Simulation summary

According to HSE, Sn2SiSe3S (space group Cm) has a computed energy band gap of 1.2 eV.
According to LDA, Sc4ZnS2 (space group P21/m) has a DOS near E_F (about ±0.4 eV) of 0.705 states/eV per atom.
According to LDA, Ir replacing Ta (IrTa) in B-Ta2O5 (25% Ir) (remark: doubtful: the moment doesn't fit the electron count, so bands are partly filled on this k-mesh) has a total magnetization of the cell of 0.689 μB and a maximum site-projected spin moment of 0.345 μB.
At the rVV10 level, a neutral P interstitial in SbP (space group P-1) (36-atom cell) shows a maximum displacement of a host atom from its unrelaxed position of 0.610 Å.
According to BEEF-vdW, the (100) surface of PdCuGa (space group I4mm) (6.2 Å film) (remark: doubtful: it includes the strain energy of another functional's geometry) has a surface energy σ of 1.2 J m-2.
According to r²SCAN+D3(BJ), the (100) surface of InGa2Al2P5 (space group I-4m2) (3.9 Å film) has an electron affinity (EA) of 3.7 eV.
At the HSE12s level, Ti3Nb3Ge2Si (10-10) (space group P-62m) (11.8 Å film) (remark: doubtful: it includes the strain energy of another functional's geometry) shows a surface energy σ of 2.4 J m-2.
According to r²SCAN+SOC, the neutral Bi self-interstitial (Bi_i) in Mg4Bi3 (space group I-43d) (28-atom cell, Bi-rich) (remark: doubtful: it includes the strain energy of another functional's geometry) has an E_f of 1.8 eV.